Formula  Case  Functional  Remark  Standard deviation of the full EPR spectrum due to In, Ga and H hyperfine splittings [mT]  Square root of the second central moment of the full EPR spectrum due to In, Ga and H hyperfine interactions without the nucleus contributing most [mT]  Normalized participation ratio of the spin density (~170-atom cell)
InGaZnO4 with an amorphous structure  O vacancy (charge +1; the missing O was bonded to 1 In and 3 Zn; nearest metals Zn at 1.9 Å, Zn at 2.1 Å, In at 2.1 Å, Zn at 2.5 Å and Ga at 3.3 Å)  HSE06 on r²SCAN geometries  not checked against measurements; a learned potential made the glass; it may ionize in a larger cell; this form is never the stable one in HSE06  259.2  23.0  0.059